At the DD-PBE0 on HSE06 geometries level, Mg on Hf's site next to Ta on Hf's site in monoclinic HfO2 (P21/c) (charge -2, spin 1/2, about C1 symmetry, nucleus: O with 1 Ta at 1.98 Å, 1 Hf at 2.00 Å and 1 Mg at 2.04 Å, 1.98 Å from the atom with the most spin) shows an isotropic ¹⁷O hyperfine constant A_iso of 2.59 MHz, an electron–nuclear dipolar coupling constant T for ¹⁷O (A∥ = A_iso + 2T) of -1.79 MHz, a quadrupolar coupling constant χ of oxygen-17 of 1.23 MHz and a local spin population from Voronoi analysis of 0.012 electrons.